the reaction Ir(CH3CH(CH2)CH3)(CO)3* → Ir(CH3C(CH2)CH3)(CO)3* + H* on Al/Ir-terminated IrAl(110) was studied in rev-vdW-DF2 (remark: this method missed its lab check; further bonds break past the saddle), where its activation energy from the adsorbed reactant equals 0.62 eV. Within LAK on r2SCAN geometries, an In atom (bonded to 5 O; 3.17 Å from the defect) at an O vacancy holding one H (charge -1; as H on metal; the missing O was bonded to 2 Ga and 1 Zn; nearest metals Ga at 1.9 Å, Zn at 2.1 Å, Ga at 2.7 Å, Ga at 3.1 Å and Zn at 3.4 Å) in amorphous InGaZnO4 (a-InGaZnO4) (remark: such values missed their lab check, which had only other elements; a learned potential made the glass; it may ionize in a larger cell; metals trap two of the electrons, and in HSE06 such forms are almost never as stable as charge +1) is found to have a QCC C_Q for In-115 of 141 MHz. Within RPBE on rescaled r2SCAN geometries, a freestanding 3.13-nm-thick (100)-oriented thin film of RuAl (ruthenium aluminide) [Pm-3m] (21 atomic layers thick, Al-terminated top and bottom, current in the [010] direction at 300 K) (remark: not checked against measurements) is found to have a ballistic conductance per unit width for a Fermi level shift of -0.2 eV of 52.4 G₀/nm, a ballistic conductance per unit width for a Fermi level shift of -0.1 eV of 48.5 G₀/nm, a ballistic conductance per unit width for a Fermi level shift of +0.1 eV of 39.0 G₀/nm and a ballistic conductance per unit width for a Fermi level shift of +0.2 eV of 33.4 G₀/nm. Within PBE0-D3(BJ), the gas-phase reaction Li(nacnac) → Li + nacnac (nacnac: N,N'-dimethyl-2,4-pentanediiminato) (remark: not checked against measurements) is found to have a bond dissociation energy at 298 K (as an enthalpy) of 381.2 kJ/mol and a reaction entropy at a temperature of 298 K and a pressure of 1 bar of 150 J/(mol K). Within r2SCAN ΔSCF, a Ga atom (neighbours O at 1.85, 1.86, 1.87 and 1.91 Å; nearest metal Zn at 2.88 Å; 2.62 Å from the defect) at an O vacancy (charge +2; the missing O was bonded to 3 Ga; nearest metals Ga at 2.3 Å, Ga at 2.6 Å, Ga at 2.8 Å, Ga at 2.8 Å and Zn at 2.9 Å) in a-In–Ga–Zn–O with cation ratio In:Ga:Zn = 1:3:2 (remark: not checked against measurements; a learned potential made the glass; without the cell's charged background, about 0.2 eV higher per unit of positive charge) is found to have a Ga 2p binding energy relative to the average for gallium in the defect-free film of 0.42 eV. migration of the H atom deeper into Cu at its (110) surface (1.8 H atoms per nm², from the lowest-energy adsorption site to the lowest-energy subsurface site at depth ≤ 2.15 Å) was studied in rev-vdW-DF2, where its overall electronic energy barrier (w/o ZPVE) equals 0.89 eV, its ZPE correction to Ea equals 0.01 eV and its rate prefactor ν at 300 °C equals 8.1e+12 s⁻¹. A C atom (bonded to H and 2 N; C-N 1.32 to 1.34 Å) of gaseous 1,2,4-triazole (in the isolated-molecule limit) was studied in r2SCAN+rVV10, where its bond length d(C-H) equals 1.08 Å. hydrolytic Si–N scission by the acid H3O⁺(aq) in a Si(NHSiH3)2F-NHSiH3 cluster representing silicon nitride (1 M etchant, 3 more waters treated explicitly, associative channel) was studied in B3LYP-D4/C-PCM (remark: this method missed its lab check; ωB97M-V's Si-N barriers are far below those from measured etch rates), where its Gibbs free energy at 25 °C of the upper point relative to the lower point (points taken from the ωB97M-V barrier) equals 51.3 kJ/mol.